DFT results

DFT (PBEsol) run on Co6FeMn in P4/mmm, +1.6% (110) biaxial strain (remark: doubtful) finished: calculated VBM–CBM gap = 0.0 eV
DFT (PBEsol) run on BiSbTe3, freestanding sheet finished: VBM depth below vacuum = 5.1 eV
DFT (PBEsol) run on AsIn2P in R3m finished: formation energy from the elements = -0.2 eV/atom
rSCAN run on HfO6Si2 in C222 finished: mean atomic volume = 17 Å^3/atom
DFT (PBE) run on HfO8Ti3 in P2 (remark: without LO-TO splitting) finished: highest Γ-point phonon frequency = 783 cm⁻¹
rev-vdW-DF2 run on S3SeTiZr in P3m1 finished: formation energy from the elements = -1.5 eV/atom
DFT (PBE) run on AuCl4Na3 in I4/mmm (remark: doubtful: the gap is so narrow that the bands may be inverted) finished: reciprocal of the direction-averaged inverse hole effective mass = 0.603 m_e
GFN1-xTB (tight binding) run on R8 Si in R-3 finished: aggregate shear-wave velocity VS = 4.360 km s⁻¹, Debye temperature (elastic) = 531.5 K [experimental value: Si (Fd-3m): transverse speed of sound 5.34 km/s; Si (phase not stated): Debye temperature 645 K (low-temperature value)]